{"compound": "clean C54-TiSi2(001)", "system": "reaction Ru(EtCp)(dmpd) → C14H19Ru* + H* (by C-H scission; Ru(EtCp)(dmpd) = (2,4-dimethylpentadienyl)(ethylcyclopentadienyl)ruthenium), 1.57 nm² of surface per supercell", "method": "r2SCAN+rVV10", "remark": "this method missed its lab check on barriers; a higher saddle may lie on the way; the adsorbed molecule has a nearly broken bond; the slab has a lower form", "surface reaction barrier starting from the adsorbed state [eV]": 0.90}
{"compound": "Si0.5Ge0.5(100)-(2×1):Cl (1 Cl per dimer atom)", "system": "reaction Si3H8 → SiH(SiH3)2* + H*, 1.22 nm² of surface per supercell", "method": "rev-vdW-DF2//r2SCAN+rVV10", "remark": "r2SCAN+rVV10 missed its lab check on barriers; one random arrangement of the alloy", "surface reaction barrier starting from the adsorbed state [eV]": 1.58, "transition-state energy relative to the separated reactants [eV]": 1.27}
{"compound": "bare TiN(100) surface", "system": "reaction Co(iPr-amd)2 → C16H33CoN4* + H* (by C-H scission, with the H going to the surface's N; Co(iPr-amd)2 = bis(N,N'-diisopropylacetamidinato)cobalt), 1.78 nm² of surface per supercell", "method": "r2SCAN+rVV10", "remark": "this method missed its lab check on barriers; the adsorbed molecule has a nearly broken bond", "surface reaction barrier starting from the adsorbed state [eV]": 1.36}
{"compound": "Cu2O(100) with 5.6 bridging OH per nm² (a model of copper's native oxide), carrying the product of O-H* + Ru(EtCp)(dmpd) → O-Ru(EtCp)* + Hdmpd", "system": "reaction Ru(EtCp)* + H2 → RuH* + EtCpH, 1.43 nm² of surface per supercell", "method": "HSE06-D3(BJ)//r2SCAN+rVV10", "remark": "not checked against measurements; a spin crossing wasn't calculated; its electronic state is in doubt; the precursor's own reaction is doubtful", "surface reaction barrier starting from the adsorbed state [eV]": 1.33, "transition-state energy relative to the separated reactants [eV]": 1.21, "largest on-path barrier, referenced to a local minimum along the path [eV]": 1.14}
{"compound": "clean distorted cubic-phase TaN(100)", "system": "reaction SiMe3(NMe2) → C5H14NSi* + H* (by C-H scission, on the surface's metal atoms; SiMe3(NMe2) = (dimethylamino)trimethylsilane), 1.54 nm² of surface per supercell", "method": "rev-vdW-DF2//r2SCAN+rVV10", "remark": "r2SCAN+rVV10 missed its lab check on barriers; a structure isn't fully relaxed; its electronic state is in doubt; the ideal slab's distortion is peculiar to this cell", "surface reaction barrier starting from the adsorbed state [eV]": 0.73, "transition-state energy relative to the separated reactants [eV]": -0.38}
{"compound": "amorphous Al2O3 with 7.2 OH per nm²", "system": "reaction SiH3Cl → SiH3* + Cl* (with one of the surface's OH pulled off it and onto the Si in the product's settled form, so that the unit has no bond to the surface), 1.11 nm² cell", "method": "rev-vdW-DF2//r2SCAN+rVV10", "remark": "r2SCAN+rVV10 missed its lab check on barriers; a lower path may exist; includes a surface proton's move; one patch of a glass that a learned potential made; the slab has a lower form", "surface reaction barrier starting from the adsorbed state [eV]": 1.21}
{"compound": "chlorinated m-HfO2(-111) (2.3 terminal Cl/nm², 6.9 bridging Cl/nm²)", "system": "reaction Ru(dmbd)(CO)3 → Ru(dmbd)(CO)2* + CO (Ru(dmbd)(CO)3 = tricarbonyl(2,3-dimethylbutadiene)ruthenium), 1.31 nm² of surface per supercell", "method": "r2SCAN+rVV10", "remark": "this method missed its lab check on barriers; includes the strain of a crowded layer", "surface reaction barrier starting from the adsorbed state [eV]": 1.74, "transition-state energy relative to the separated reactants [eV]": 1.12}
{"compound": "Ru(0001) with 1 ML of H in fcc hollow sites", "system": "reaction Hf(NEtMe)4 → C12H31HfN4* + H* (by C-H scission; Hf(NEtMe)4 = tetrakis(ethylmethylamido)hafnium), 1.01 nm² of surface per supercell", "method": "optB88-vdW//r2SCAN+rVV10", "remark": "r2SCAN+rVV10 missed its lab check on barriers; crowded by its periodic images", "surface reaction barrier starting from the adsorbed state [eV]": 1.21, "transition-state energy relative to the separated reactants [eV]": -0.21}
{"compound": "dried a-SiO2 substrate with strained Si exposed at the surface and free OH at 1.4 groups/nm²", "system": "reaction C6H6N* + H2 → aniline + H* at a full inhibitor layer of aniline (bound by aniline → C6H6N* + H*; 1.4 per nm²), 1.45 nm² of surface per supercell", "method": "optB88-vdW//r2SCAN+rVV10", "remark": "r2SCAN+rVV10 missed its lab check on layers' densities and losses; a higher saddle may lie on the way; a lower path may exist; one patch of a glass that a learned potential made; the slab has a lower form", "surface reaction barrier starting from the adsorbed state [eV]": 2.40, "transition-state energy relative to the separated reactants [eV]": 2.30}
{"compound": "amorphous WO3 with 4.1 OH per nm² (a model of tungsten's native oxide)", "system": "reaction O-H* + Ru(EtCp)(dmpd) → O-Ru(EtCp)* + Hdmpd (Ru(EtCp)(dmpd) = (2,4-dimethylpentadienyl)(ethylcyclopentadienyl)ruthenium), 1.46 nm² cell", "method": "optB88-vdW//r2SCAN+rVV10", "remark": "r2SCAN+rVV10 missed its lab check on barriers; a lower path may exist; one patch of a glass that a learned potential made; the saddle may be that of another motion", "surface reaction barrier starting from the adsorbed state [eV]": 0.16, "transition-state energy relative to the separated reactants [eV]": -1.05, "largest on-path barrier, referenced to a local minimum along the path [eV]": 0.32}
{"compound": "β-Si3N4(0001) with 6.0 OH and 6.0 NH per nm², carrying the product of O-H* + Mo(PhEt)2 → O-Mo(PhEt)(PhEt·H)*", "system": "reaction Mo(PhEt)(PhEt·H)* + H2 → MoH(PhEt)(PhEt·H)* + H* (with that H on an atom that held the fragment), 1.50 nm² of surface per supercell", "method": "ωB97M-V//r2SCAN+rVV10", "remark": "not checked against measurements; a lower path may exist; the reference surface relaxed to a lower form; the slab has a lower form; the surface rearranged as it relaxed", "surface reaction barrier starting from the adsorbed state [eV]": 1.06, "transition-state energy relative to the separated reactants [eV]": 0.97}
{"compound": "hydroxylated monoclinic ZrO2(-111), with 4.5 bridging OH per nm², carrying the product of O-H* + RuCpEt(CO)2 → O-RuEt(CO)2* + CpH", "system": "reaction RuEt(CO)2* + H2 → RuH(CO)2* + C2H6, 1.33 nm² of surface per supercell", "method": "ωB97M-V//r2SCAN+rVV10", "remark": "not checked against measurements; a higher saddle may lie on the way; the reference surface relaxed to a lower form", "surface reaction barrier starting from the adsorbed state [eV]": 0.53, "transition-state energy relative to the separated reactants [eV]": 0.43}
{"compound": "H-terminated Si(110) (one H per top-layer Si atom)", "system": "reaction Si-H* + HfCl4 → Si-HfCl3* + HCl, 1.25 nm² of surface per supercell", "method": "ωB97M-V//r2SCAN+rVV10", "remark": "r2SCAN+rVV10 missed its lab check on barriers", "surface reaction barrier starting from the adsorbed state [eV]": 2.21, "transition-state energy relative to the separated reactants [eV]": 1.75}
{"compound": "bare cobalt(0001)", "system": "reaction CoCp(CO)2 → C7H4CoO2* + H* (by C-H scission; CoCp(CO)2 = dicarbonyl(cyclopentadienyl)cobalt), 0.84 nm² of surface per supercell", "method": "optB88-vdW//r2SCAN+rVV10", "remark": "r2SCAN+rVV10 missed its lab check on barriers", "surface reaction barrier starting from the adsorbed state [eV]": 0.90, "transition-state energy relative to the separated reactants [eV]": -1.54}
{"compound": "bare tungsten(110)", "system": "reaction C5H15N2Si* → CH3* + C4H12N2Si* at a full inhibitor layer of tris(dimethylamino)(methyl)silane (bound by SiMe(NMe2)3 → SiC5H15N2* + C2H6N*; 1.3 per nm²), 1.48 nm² of surface per supercell", "method": "RPBE//r2SCAN+rVV10", "remark": "r2SCAN+rVV10 missed its lab check on layers' densities and losses; a higher saddle may lie on the way", "activation barrier [eV]": 0.86}
{"compound": "bare Pt(111)", "system": "reaction HfCp(NMe2)3 → Hf(C5H5)(NMe2)2* + NMe2* (HfCp(NMe2)3 = (cyclopentadienyl)tris(dimethylamido)hafnium), 1.07 nm² cell", "method": "rev-vdW-DF2//r2SCAN+rVV10", "remark": "r2SCAN+rVV10 missed its lab check on barriers; crowded by its periodic images; its electronic state is in doubt; other bonds change too; the saddle covers only part of the step; the saddle may be that of another motion", "surface reaction barrier starting from the adsorbed state [eV]": 0.48, "transition-state energy relative to the separated reactants [eV]": -2.10}
{"compound": "amorphous RuO2 film on Ru(0001) bearing 3.8 OH/nm² (model of the native oxide on Ru)", "system": "reaction O-H* + Ru(acac)3 → O-Ru(acac)2* + Hacac (Ru(acac)3 = tris(acetylacetonato)ruthenium), 1.57 nm² of surface per supercell", "method": "optB88-vdW//r2SCAN+rVV10", "remark": "r2SCAN+rVV10 missed its lab check on barriers; its electronic state is in doubt; one patch of a glass that a learned potential made", "surface reaction barrier starting from the adsorbed state [eV]": 1.12, "transition-state energy relative to the separated reactants [eV]": -0.67}
{"compound": "hydroxylated hexagonal La2O3(0001) (10.0 OH/nm²)", "system": "reaction MoCl5 → MoCl4* + Cl* at a full inhibitor layer of aniline (bound by aniline + OH* → C6H6N* + H2O; 3.3 per nm²), 1.20 nm² of surface per supercell", "method": "HSE06-D3(BJ)//r2SCAN+rVV10", "remark": "not checked against measurements; a higher saddle may lie on the way; an unconfirmed saddle; other bonds change too; the adsorbed precursor is ionized, so this holds only at about one per cell; the inhibitors move aside, over an unknown barrier; the slab has a lower form; the surface has many forms, and lower ones may exist", "surface reaction barrier starting from the adsorbed state [eV]": 0.58}
{"compound": "bare copper(110)", "system": "reaction Ru(EtCp)2 → Ru(EtCp)* + EtCp* (Ru(EtCp)2 = bis(ethylcyclopentadienyl)ruthenium), 1.08 nm² of surface per supercell", "method": "optB88-vdW//r2SCAN+rVV10", "remark": "r2SCAN+rVV10 missed its lab check on barriers; crowded by its periodic images; the saddle covers only part of the step", "surface reaction barrier starting from the adsorbed state [eV]": 1.12}
{"compound": "O-bound bis(tert-butylimido)(dimethylamido)molybdenum fragment from the reaction of Mo(NtBu)2(NMe2)2 with surface O-H (byproduct HNMe2) on amorphous Ta2O5 having 4.7 OH per nm²", "system": "reaction Mo(NtBu)2(NMe2)* + H2 → MoH(NtBu)(NHtBu)(NMe2)*, 1.27 nm² of surface per supercell", "method": "r2SCAN+rVV10", "remark": "not checked against measurements; one patch of a glass that a learned potential made; the reference surface relaxed to a lower form; the slab has a lower form", "surface reaction barrier starting from the adsorbed state [eV]": 1.43, "transition-state energy relative to the separated reactants [eV]": 1.37, "ΔE_r for forming the adsorbed products from the non-interacting reactants [eV]": -0.14}
{"compound": "Ge(100)-(2×1):H with one H per dimer atom", "system": "reaction Ge-H* + MoOCl4 → Ge-(MoOCl4·H)*, 1.28 nm² of surface per supercell", "method": "rev-vdW-DF2//r2SCAN+rVV10", "remark": "r2SCAN+rVV10 missed its lab check on barriers; a higher saddle may lie on the way; an electron probably moves on adsorption", "surface reaction barrier starting from the adsorbed state [eV]": 0.97}
{"compound": "wurtzite CoO(0001) with 5.7 bridging OH per nm² (a model of native cobalt oxide)", "system": "reaction RuCpEt(CO)2 → C9H9O2Ru* + H* (by C-H scission; RuCpEt(CO)2 = dicarbonyl(cyclopentadienyl)(ethyl)ruthenium), 1.40 nm² of surface per supercell", "method": "rev-vdW-DF2//r2SCAN+rVV10", "remark": "r2SCAN+rVV10 missed its lab check on barriers; a lower path may exist; this method nearly closes the oxide's gap", "surface reaction barrier starting from the adsorbed state [eV]": 1.16, "transition-state energy relative to the separated reactants [eV]": 0.63}
{"compound": "bare rhodium(111)", "system": "reaction SiMe3(NMe2) → C5H14NSi* + H* (by C-H scission; SiMe3(NMe2) = (dimethylamino)trimethylsilane), 0.99 nm² of surface per supercell", "method": "RPBE//r2SCAN+rVV10", "remark": "r2SCAN+rVV10 missed its lab check on barriers; its electronic state is in doubt; r2SCAN+rVV10's magnetism here may be an artefact", "surface reaction barrier starting from the adsorbed state [eV]": 0.65, "transition-state energy relative to the separated reactants [eV]": 1.28}
{"compound": "AlN(0001), with NH2 on three in four of the top Al atoms and NH3 on the rest, carrying the product of N-H* + Ru(dmpd)2 → N-Ru(dmpd)* + Hdmpd", "system": "reaction Ru(dmpd)* + H2 → RuH* + Hdmpd, 1.00 nm² cell", "method": "optB88-vdW//r2SCAN+rVV10", "remark": "not checked against measurements; the polar slab has an unscreened field; the precursor's own reaction is doubtful; the reference surface relaxed to a lower form; the saddle may be that of another motion", "surface reaction barrier starting from the adsorbed state [eV]": 1.39, "transition-state energy relative to the separated reactants [eV]": 1.28}
{"compound": "amorphous InGaZnO4 surface with an OH density of 6.9 nm⁻²", "system": "reaction RuCp2 → Ru(C5H5)* + C5H5* (RuCp2 = bis(cyclopentadienyl)ruthenium), 1.16 nm² of surface per supercell", "method": "r2SCAN+rVV10", "remark": "this method missed its lab check on barriers; one patch of a glass that a learned potential made; other bonds change too; the saddle may be that of another motion; the slab has a lower form", "surface reaction barrier starting from the adsorbed state [eV]": 2.52, "transition-state energy relative to the separated reactants [eV]": 1.50}
{"compound": "bare WC(0001), W-terminated", "system": "reaction Ru(tmm)(CO)3 → C7H5O3Ru* + H* (by C-H scission; Ru(tmm)(CO)3 = tricarbonyl(trimethylenemethane)ruthenium), 0.88 nm² of surface per supercell", "method": "r2SCAN+rVV10", "remark": "this method missed its lab check on barriers; the adsorbed molecule has a nearly broken bond", "surface reaction barrier starting from the adsorbed state [eV]": 0.64}